DFT results

With optB88-vdW//rev-vdW-DF2, we obtain for the reaction SiH2Cl2* → SiHCl2* + H* on Ni/Si-terminated NiSi(111) precovered with 1.9 acac per nm² (1.54 nm² cell, acac: acetylacetonate) (remark: not checked against measurements) a reaction energy relative to isolated adsorbed species, without coadsorbate interactions of -1.14 eV.

Calculations on the reaction MoH(Cp)* → Mo(Cp)* + H* on Mo/N-terminated β-Mo2N(001) with r2SCAN+rVV10//rev-vdW-DF2 (remark: this method puts whole depositions too far uphill) yield a reaction energy relative to isolated adsorbed species, without coadsorbate interactions of 0.37 eV.